First-principles data

1. Sr2CmMoO6 (P21/c): r²SCAN+U dNN(Mo–O) 1.92 Å, dNN(Cm–O) 2.30 Å, dNN(Sr–O) 2.52 Å
2. monoclinic TlCeS2Cl (P21/m): HSE06 calculated Eg^dir 1.97 eV, calculated energy gap including spin-orbit interaction 1.61 eV, calculated min. direct gap (incl. SOC) 1.82 eV
3. HfPd6Bi (P4/mmm): r²SCAN shear modulus 58.7 GPa, Young's modulus 157 GPa, Poisson's ratio 0.34, ρ 12.9 g/cm3, modulus of hydrostatic compression 159 GPa, elastic anisotropy index Aᵁ 0.17
4. tetragonal In4Sb3Se (I-42m): r²SCAN+rVV10 In 5s contribution to N(EF) in states per eV per In atom 0.15, In 5p contribution to N(EF) in states per eV per In atom 0.15, Sb 5s contribution to N(EF) in states per eV per Sb atom 0.042, Sb 5p contribution to N(EF) in states per eV per Sb atom 0.16, Se 4p contribution to N(EF) in states per eV per Se atom 0.14
5. tetragonal MgPtAu2 (P4/mmm): r²SCAN volume-normalized absorption cross section of a small nanosphere in water (400–700 nm) 18 μm²/μm³, volume-normalized absorption cross section of a small nanosphere in water (700–1350 nm) 4.0 μm²/μm³
6. orthorhombic ScNiSi2 (Cmcm): r²SCAN shear modulus 65.4 GPa, Young's modulus 170 GPa, Poisson's ratio 0.30, ρ 4.51 g/cm3, modulus of hydrostatic compression 139 GPa, elastic anisotropy index Aᵁ 0.35
7. rhombohedral LiCmTe2 (R-3m): r²SCAN+rVV10 distance to the convex hull 0.0 meV/atom, E_coh per atom 4.13 eV per atom, ρ 7.19 g/cm3, total magnetic moment 0.00 μB per formula unit, formation energy per atom including spin-orbit coupling -1.414 eV per atom
8. tetragonal BaIrAuGa2 (P4/mmm): r²SCAN calculated electronic band gap 0.00 eV
9. monoclinic PdPtTe4 (P2/m): r²SCAN+rVV10 ε2^inter(3 eV) 8.1, ε2^inter(5 eV) 4.8
10. trigonal Cs3KCd2Br8 (P-3m1): r²SCAN+rVV10 formation energy -1.58 eV per atom
11. monoclinic Ca2CuAuSb2 (Pm): r²SCAN average Bader volume per Ca atom 13.7 Å3, average Bader volume per Cu atom 18.7 Å3, average Bader volume per Au atom 27.9 Å3, average Bader volume per Sb atom 36.2 Å3
12. orthorhombic Yb2ZnS4 (Pnma): r²SCAN Yb 5d contribution to N(EF) in states per eV per Yb atom 0.014, Yb 4f contribution to N(EF) in states per eV per Yb atom 0.77, Zn 3d contribution to N(EF) in states per eV per Zn atom 0.010, S 3p contribution to N(EF) in states per eV per S atom 0.12
13. trigonal BiNiSe (P3m1): r²SCAN+rVV10 average Bader volume per Bi atom 25.9 Å3, average Bader volume per Ni atom 12.7 Å3, average Bader volume per Se atom 23.5 Å3
14. monoclinic Y2Rh2Zn3 (C2/m): r²SCAN density of states at the Fermi level 0.46 per eV per atom
15. orthorhombic BaRhBiSb (Cmcm): r²SCAN+rVV10 density of states at the Fermi level 0.36 per eV per atom
16. Ag2RhV2Se6 (P-1): r²SCAN average Bader volume per Ag atom 27.9 Å3, average Bader volume per Rh atom 15.3 Å3, average Bader volume per V atom 10.1 Å3, average Bader volume per Se atom 26.6 Å3